Simulation summary

[r2SCAN] YScTe3Se (P-1, No. 2): shear modulus G = 21 GPa, Young's modulus = 54 GPa
[r2SCAN] cotunnite hafnium(IV) oxide (Pnma, No. 62): K0 = 251 GPa [experimental value: bulk modulus 340 GPa (PbCl2 type)]
[r2SCAN+U] trititanium pentaoxide (Ti3O5) (Cc, No. 9): enthalpy of formation = -3.22 eV atom⁻¹ [experimental value: Ti3O5 (C2/m): formation enthalpy -2459.4 kJ/mol (298 K)]
[r2SCAN+rVV10] MgCdSb2 (P2_12_12_1, No. 19): cell volume per atom = 28.6 Å³ per atom
[Boltzmann equation in r2SCAN, with Co's mass set to 65.4] Be3CoS4 (P-43m, No. 215), temperature: 300, mass of: Co, mass: 65.4 (remark: without scattering by spins): b-axis lattice thermal conductivity at 300 K (BTE, r2SCAN) with the atomic mass of one element changed = 51.98 W/m·K, κL along c at 300 K (r2SCAN BTE, mass of one atomic species changed) = 51.98 W/m·K
[r2SCAN+U] CuBO3 (Pnma): net magnetization = 0.00 μ_B/atom
[r2SCAN+U] BaCu6O4 (Pnna, No. 52), temperature: 300: κL along c at 300 K (r2SCAN+U, phonon BTE) = 1.00 W/m·K
[r2SCAN] HfZr3O8 (P1): K0 = 210 GPa
[phonons alone in r2SCAN, at 300 K] Sc3N2S (P6_3/mmc, No. 194), spin-orbit: if heavy: electron-phonon resistivity ρe-ph at T = 300 K = 17.53 uOhm cm, electron λ_mfp (300 K, r2SCAN, any SOC correction applied) = 12.8 nm
[r2SCAN] HoS2 (P-1): theoretical density = 5.50 g/cm^3, ΔE vs. competing phases = 14 meV/atom
[r2SCAN] LiAgGa2S4 (Pmn2_1, No. 31): shear modulus G = 22 GPa, Young's modulus = 58 GPa
[r2SCAN] TaW2Si5 (P4/mmm, No. 123), (110) facet: E_vac − EF = 4.30 eV
[Boltzmann equation in the hybrid HSE06] BaSnIr2O6 (C2/m, No. 12), temperature: 300: average lattice thermal conductivity at 300 K from the Boltzmann transport equation (HSE06) = 11.85 W/m·K, phonon thermal conductivity κph at 300 K in the direction of poorest heat conduction, calculated with HSE06 = 2.51 W/m·K, HSE06 anisotropy ratio (max/min) of the lattice thermal conductivity at 300 K = 7.3, average frequency-normalised phonon broadening at 300 K at the HSE06 level = 0.9 %, off-diagonal share of the lattice thermal conductivity at 300 K in an HSE06 BTE calculation = 2.49 %
[AMSET without the carriers' screening of phonons (r2SCAN's bands fitted to HSE06's, with spin-orbit coupling)] CuTeSeBr (P21/c), temperature: 600, bands: hse06, carriers: holes, doping: 19: p-type carrier mobility at 600 K computed with AMSET = 2 cm2/V·s, μh (AMSET, 600 K, second-best axis) = 1 cm2/V·s, Fröhlich scattering fraction for holes in the impurity-free crystal at 600 K = 92 %, polar optical phonon scattering rate of holes in the pure crystal at 600 K = 290.2 per ps, hole mobility at p = 10¹⁹ cm⁻³ and 600 K (AMSET) = 2 cm2/V·s, σ (p = 10¹⁹ cm⁻³, 600 K, AMSET) = 3 S/cm
[AMSET without the carriers' screening of phonons (r2SCAN's bands fitted to HSE06's, with spin-orbit coupling)] InGaTe5 (I-4, No. 82), temperature: 600, bands: hse06, carriers: electrons, doping: 19: thermoelectric power from AMSET for 10¹⁹ electrons/cm³ at 600 K = -387 μV/K, AMSET power factor at 600 K and optimal electron doping = 28.4 μW/(cm K²), peak n-type thermoelectric power factor S²σ at 600 K along the most favorable axis, from AMSET = 35.4 μW/(cm K²), thermoelectric power factor (PF) anisotropy ratio, best/worst axis, with electron doping optimised for the best axis (AMSET, T = 600 K) = 1.5, maximum figure of merit zT under electron doping at 600 K using an assumed lattice thermal conductivity = 1.00
[r2SCAN] Mo2O (I41/amd): enthalpy of formation = -0.54 eV atom⁻¹
[Boltzmann equation in r2SCAN] Cs2BiVO4(O2) (P2_12_12_1, No. 19): average phonon broadening relative to mode frequency at 300 K from the BTE with the r2SCAN functional = 10.90 %
[r2SCAN] Y4Si3H4Br4F10 (C2/m, No. 12): ΔE vs. competing phases = 67 meV/atom
[r2SCAN+rVV10] In2Te4S (P-1): shear modulus G = 11 GPa, Young's modulus = 29 GPa
[r2SCAN] Ho6IrO12 (R-3, No. 148), (21-31) facet: surface energy σ = 1.18 J m⁻²
[r2SCAN] CuGa3P2Se2 (P-4m2, No. 115): net magnetization = 0.00 μ_B/atom
[r2SCAN] Ti3VRu (R3m, No. 160): rms Fermi velocity = 2.39 10⁵ m/s, Drude plasma frequency for E ∥ a = 2.80 eV, plasma frequency ωp along b = 2.80 eV, ωp,c = 2.08 eV
[r2SCAN] Hf5Ta7C8 (R3m): cell volume per atom = 13.4 Å³ per atom
[r2SCAN] CaLaCu2O4 (I4/mmm): shear modulus G = 62 GPa, Young's modulus = 162 GPa